First-principles data

1. MgGeP2 (P-4m2), -0.5% [100] uniaxial strain: PBEsol cell volume per atom 21.8 Å3/atom
2. RbRaF6 (Pm-3): r2SCAN ΔHf -2.09 eV/atom
3. Sn2Au4SrBa3 (C2): rev-vdW-DF2 (remark: doubtful: it includes the strain energy of another functional's geometry) energy relative to the composition-weighted average of Ba2Au2Sn and Sr2Au2Sn in their Immm forms 6.018 meV atom⁻¹
4. Mg2Ca2AsS2Cl (Imm2): vdW-DF3-opt1 frequency of the lowest Γ-point optical mode (negative values denote imaginary frequencies) -55.54 cm-1
5. VKCl6 (F-43m): PBEsol ΔHf -1.28 eV/atom
6. Fe2MnSi (Fm-3m), -0.8% (110) biaxial strain: r2SCAN DOS within ~0.2 eV of EF 0.843 states/eV per atom, average band velocity magnitude at EF 1.579 10⁵ m/s, near-EF spin polarization 99.26 %, largest local magnetic moment (spin contribution) 2.797 μ_B, E_strained − E_unstrained 1.460 meV atom⁻¹, average of the two in-plane principal stresses (tension taken as positive) -3.488 GPa
7. AuRb2Cs2I2Cl (P2/m): HSE06 (remark: doubtful: it includes the strain energy of another functional's geometry) energy relative to the composition-weighted average of Rb4AuI2Cl and Cs4AuI2Cl in their P2/m forms 9.472 meV atom⁻¹
8. AlScO3 (R3c): vdW-DF3-opt2 Debye temperature ΘD from the average sound velocity 775.8 K
9. Rh2Co3Ni (C2/m), +1% uniaxial strain along [001]: r2SCAN (remark: without LO-TO splitting) highest-frequency Γ mode without LO–TO splitting 274 cm-1
10. PtGeTe (Pmn21): PBEsol compression modulus 118 GPa
11. NiPtCa2Ge2 (P-4m2): HSE06 frequency of the lowest Γ-point optical mode (negative values denote imaginary frequencies) 37.78 cm-1
12. LiIBr2 (P63/mmc): BEEF-vdW ΔHf -0.98 eV/atom